First-principles data

In4Y2O9 (space group Cm), (001) biaxial strain, ε = +2% / DFT-PBEsol / strain energy 8.147 meV atom⁻¹ / average in-plane stress (tensile positive) 5.229 GPa
MnTiTe4 (space group P-3m1), (0001) biaxial strain, ε = -1.5% / r2SCAN+rVV10 (remark: doubtful) / strain energy 2.989 meV atom⁻¹ / average in-plane stress (tensile positive) -1.018 GPa
C6H2F4O2 (space group P2_1/c), (010) biaxial strain, ε = +1% / r2SCAN+D3(BJ) / strain energy 0.230 meV atom⁻¹ / average in-plane stress (tensile positive) 0.335 GPa
Mg2Sr3P4 (space group C2/m), +2% (100) biaxial strain, out-of-plane dimension fixed / vdW-DF2 / strain energy 6.751 meV atom⁻¹ / average in-plane stress (tensile positive) 2.048 GPa
SnPbTeSe (space group Pmm2), under uniaxial strain of -1.5% in the [100] direction, other dimensions fixed / PET-OMAD-S (machine-learned potential) / strain energy 1.476 meV atom⁻¹ / stress along the uniaxial loading direction (positive for tension) -1.061 GPa
GeAsSe (space group Pnna), +1.5% uniaxial strain along [100] / PET-MAD-S 1.6+D3(BJ) (machine-learned potential) / strain energy 0.873 meV atom⁻¹ / stress along the uniaxial loading direction (positive for tension) 0.744 GPa
Al2Pd5U (space group I4/mmm), (110) biaxial strain, ε = +2.25% / MACE-MPA-0 (machine-learned potential) / strain energy 7.293 meV atom⁻¹ / average in-plane stress (tensile positive) 3.336 GPa
CaN6 (space group Fddd), (100) biaxial strain, ε = -2.4% / DFT-r2SCAN / strain energy 5.046 meV atom⁻¹ / average in-plane stress (tensile positive) -2.158 GPa
HfIn2MgO6 (space group R-3), under uniaxial strain of -1.5% in the [1-100] direction, other dimensions fixed / PET-MAD-S 1.6 (machine-learned potential) / strain energy 2.480 meV atom⁻¹ / stress along the uniaxial loading direction (positive for tension) -4.277 GPa
Ni7Co2MoW2 (space group C2/m), (010) biaxial strain, ε = -3% / EAM (force field) (remark: doubtful: it relaxed to a cell whose proportions differ from the given one's by over 8%) / strain energy 23.92 meV atom⁻¹ / average in-plane stress (tensile positive) -10.79 GPa
wurtzite indium(III) antimonide, under uniaxial strain of +2.4% in the [0001] direction, other dimensions fixed / DFT-HSE06 (remark: doubtful: the k-mesh, or the interpolation on it, may be too coarse) / strain energy 6.692 meV atom⁻¹ / stress along the uniaxial loading direction (positive for tension) 2.489 GPa
K2TeBrCl5 (space group I4mm), uniaxial strain ε = -2.4% along [100] / PET-OMat-S (machine-learned potential) / strain energy 0.956 meV atom⁻¹ / stress along the uniaxial loading direction (positive for tension) -0.398 GPa
Pt4Hf2Mg2SbAs3 (space group C2), (001) biaxial strain, ε = -1.6% / optPBE-vdW / strain energy 5.358 meV atom⁻¹ / average in-plane stress (tensile positive) -2.747 GPa
Sc3Mn2IrSnGe2 (space group Amm2), +1.5% uniaxial strain along [010] / MACE-MPA-0 (machine-learned potential) / strain energy 1.000 meV atom⁻¹ / stress along the uniaxial loading direction (positive for tension) 1.198 GPa
GaTlF6 (space group R-3), (0001) biaxial strain, ε = +3% / PET-OMAD-S+D3(BJ) (machine-learned potential) / strain energy 2.360 meV atom⁻¹ / average in-plane stress (tensile positive) 0.896 GPa
cubic TiS2 (space group Fd-3m), +1% biaxial strain in the (110) plane / PET-OMAD-S+D3(BJ) (machine-learned potential) / strain energy 1.261 meV atom⁻¹ / average in-plane stress (tensile positive) 1.145 GPa
PbBa4SeI2 (space group P2/m), (001) biaxial strain, ε = -4.5% / DFT-r2SCAN / strain energy 23.39 meV atom⁻¹ / average in-plane stress (tensile positive) -1.782 GPa
TaAu5 (space group P4/mmm), +1.5% uniaxial strain along [100] / EAM (force field) / strain energy 1.208 meV atom⁻¹ / stress along the uniaxial loading direction (positive for tension) 1.418 GPa
SnCoLa5 (space group P4/mmm), (001) biaxial strain, ε = -3.6% / revTPSS / strain energy 20.34 meV atom⁻¹ / average in-plane stress (tensile positive) -3.132 GPa
Ta2O5 (space group Cmmm), +5.4% shear strain between [001] and [100] / MACE-MPA-0 (machine-learned potential) / strain energy 8.885 meV atom⁻¹ / σ_shear 3.697 GPa
SnIn2S (space group I-42d), (001) biaxial strain, ε = +3% / DFT-PBEsol / strain energy 7.384 meV atom⁻¹ / average in-plane stress (tensile positive) 1.274 GPa
K4Au2PBi (space group Amm2), uniaxial strain ε = -2% along [100] / DFT-r2SCAN / strain energy 0.540 meV atom⁻¹ / stress along the uniaxial loading direction (positive for tension) -0.250 GPa
vanadium(IV) oxide(R), +3.38% [110]/[001] shear strain / PET-OMat-S (machine-learned potential) (remark: doubtful: it relaxed to a cell whose proportions differ from the given one's by over 8%) / strain energy 4.159 meV atom⁻¹ / σ_shear 3.896 GPa
CaIrO3 (space group P6322), +1.5% biaxial strain in the (0001) plane / CHGNet 0.3.0 (machine-learned potential) / strain energy 1.547 meV atom⁻¹ / average in-plane stress (tensile positive) 0.637 GPa
Cd5Mg2STe6 (space group Cm), uniaxial strain ε = +2% along [010] / PET-OMAD-S (machine-learned potential) / strain energy 1.431 meV atom⁻¹ / stress along the uniaxial loading direction (positive for tension) 0.712 GPa
Sn3TiS7Te (space group P3m1), uniaxial strain ε = +1.2% along [11-20] / rev-vdW-DF2 / strain energy 0.782 meV atom⁻¹ / stress along the uniaxial loading direction (positive for tension) 1.027 GPa
Pb5CdSe3Te3 (space group P3m1), -4.5% biaxial strain in the (11-20) plane / DFT-HSE06 (remark: doubtful: two programs disagree under PBEsol) / strain energy 32.56 meV atom⁻¹
AlInScN3 (space group P3m1), uniaxial strain ε = +2.4% along [0001] / SevenNet-l3i5 (machine-learned potential) / strain energy 3.375 meV atom⁻¹ / stress along the uniaxial loading direction (positive for tension) 3.413 GPa
HgSn2Pb2S5 (space group Cm), (001) biaxial strain, ε = +0.5% / PET-OMat-S (machine-learned potential) / strain energy 0.191 meV atom⁻¹ / average in-plane stress (tensile positive) 0.224 GPa
Ga2In3AsSb4 (space group R3m), +1% (0001) biaxial strain, out-of-plane dimension fixed / PET-OMAD-S (machine-learned potential) / strain energy 1.986 meV atom⁻¹ / average in-plane stress (tensile positive) 1.024 GPa
Cu4KRbCl4I2 (space group Pm), (100) biaxial strain, ε = +1.5% / DFT-PBEsol / strain energy 0.499 meV atom⁻¹ / average in-plane stress (tensile positive) 0.274 GPa
K2Ga2As3 (space group P21/c), +0.75% uniaxial strain along [100] / PET-OMAD-S (machine-learned potential) / strain energy 0.264 meV atom⁻¹ / stress along the uniaxial loading direction (positive for tension) 0.435 GPa